Simulation summary

Task: estimate the r²SCAN result for orthorhombic terbium selenide (Tb₂Se₃) [Pnma].
Answer: formation energy from the elements -2.2 eV/atom

Task: estimate the r²SCAN result for InF3 [Pnma].
Answer: C44 12.3 GPa, C55 56.8 GPa and C66 10.2 GPa

Task: estimate the r2SCAN+U result for rhombohedral gallium molybdenum fluoride (GaMoF₆) [R-3].
Answer: effective density of states in the valence band at 300 K 1.9e+21 cm^-3, energy offset ΔE to the next same-spin valence band 0.00 eV and separation of the valence-band edges of the two spin channels 2.98 eV

Q: What does HSE give for orthorhombic rubidium chromium selenide (Rb₂CrSe₂) [Ibam]?
A: The calculated VBM–CBM gap is 2.2 eV.

Task: estimate the HSE result for monoclinic calcium zinc phosphide (Ca₃Zn₂P₄) [C2/m].
Answer: calculated VBM–CBM gap 0.1 eV

Task: estimate the r²SCAN result for monoclinic intermetallic La₃Ag₂Au₄ [C2/m].
Answer: C44 15.5 GPa, C55 22.0 GPa, C66 15.8 GPa, C15 -14.3 GPa, C25 -28.5 GPa and C35 -14.2 GPa

Task: estimate the r²SCAN result for triclinic Rb₂U₃O₈(TeO₃)₂ [P-1].
Answer: hole effective mass along a direction 7° from [1−10] 3.5 m_e, hole effective mass along a direction 8° from [110] 5.0 m_e and effective mass of holes at 10° to the ab-plane normal 6.7 m_e

Q: What does r²SCAN give for tetragonal intermetallic In₉Sn₂Bi [P4/mmm]?
A: The width of the photon-energy range with hyperbolic dispersion is 0.00 eV and the mean imaginary part of the interband dielectric function from 800 to 2500 nm is 56.